First-principles data

Q: What does r2SCAN+rVV10 shifted to the HSE06 gap give for C12H8O4 (C2/c)?
A: The refractive index at 589 nm at 42° to the c axis is 1.57, the refractive index at 589 nm in a direction 36° from the a axis is 2.05 and the refractive index n<sub>b</sub> at 589 nm is 2.42.

Q: What does r2SCAN+U shifted to the HSE06 gap give for BaVO(H<sub>2</sub>PO<sub>4</sub>)(PO<sub>4</sub>)·H<sub>2</sub>O (P2<sub>1</sub>/c, #14)?
A: The refractive index n<sub>b</sub> at 589 nm is 1.66, the refractive index at 589 nm in a direction 4° from the a axis is 1.67 and the n(589 nm) nearly ⊥ ab is 1.79.

Q: What does r2SCAN+rVV10 shifted to the HSE06 gap give for C22H8F8I4 (P-1)?
A: The principal refractive index at 589 nm (50° from b) is 1.79, the refractive index at 589 nm at 28° to the c axis is 1.90 and the principal refractive index at 589 nm (45° from b) is 2.08.

Q: What does r2SCAN shifted to the HSE06 gap give for BaCa2RhO5 (Immm)?
A: The refractive index at 589 nm for light polarized along a is 1.25, the refractive index n<sub>b</sub> at 589 nm is 2.13 and the c-axis refractive index at 589 nm is 2.03.

Task: estimate the r2SCAN+U shifted to the HSE06 gap result for CoBO3 (P-1).
Answer: refractive index at 589 nm at 13° to the c axis 1.81, refractive index at 589 nm in a direction 29° from the a axis 1.92 and refractive index at 589 nm nearly normal to the ac plane 2.31

Task: estimate the r2SCAN shifted to the HSE06 gap result for Li<sub>2</sub>CuHgF<sub>6</sub> (P2<sub>1</sub>/c, #14).
Answer: refractive index at 589 nm in a direction 58° from the a axis 1.57, refractive index at 589 nm at 43° to the c axis 1.60 and principal refractive index at 589 nm (34° from b) 1.60

Task: estimate the r2SCAN+rVV10 shifted to the HSE06 gap result for Pb<sub>2</sub>CdO<sub>2</sub>IBr (Cm, #8).
Answer: refractive index at 589 nm at 49° to the c axis 2.36, refractive index n<sub>b</sub> at 589 nm 2.45 and refractive index at 589 nm in a direction 16° from the a axis 2.49

Task: estimate the r2SCAN+rVV10 shifted to the HSE06 gap result for PbPaNS<sub>2</sub> (P4/nmm, #129).
Answer: n<sub>o</sub>(589 nm) 4.10 and c-axis refractive index at 589 nm 4.33

Task: estimate the r2SCAN shifted to the HSE06 gap result for Ag<sub>2</sub>FeSiS<sub>4</sub> (Pc, #7).
Answer: refractive index n<sub>b</sub> at 589 nm 2.38, refractive index at 589 nm for light polarized along a 2.41 and refractive index at 589 nm normal to the ab plane 2.43

Q: What does r2SCAN+rVV10 shifted to the HSE06 gap give for C<sub>3</sub>H<sub>12</sub>F<sub>3</sub>N (Pnma, #62)?
A: The refractive index at 589 nm for light polarized along a is 1.44, the refractive index n<sub>b</sub> at 589 nm is 1.45 and the c-axis refractive index at 589 nm is 1.44.

Task: estimate the r2SCAN shifted to the HSE06 gap result for witherite (BaCO3) (Pnma).
Answer: refractive index at 589 nm for light polarized along a 1.56, refractive index n<sub>b</sub> at 589 nm 1.71 and c-axis refractive index at 589 nm 1.71
Measurements on it find a refractive index of 1.6 (witherite, powder, pigment, direction-averaged) and a refractive index of 1.6 (pigment).

Q: What does r2SCAN+rVV10 shifted to the HSE06 gap give for CaAuScTe3 (Cmcm)?
A: The refractive index at 589 nm for light polarized along a is 3.78, the refractive index n<sub>b</sub> at 589 nm is 4.16 and the c-axis refractive index at 589 nm is 4.93.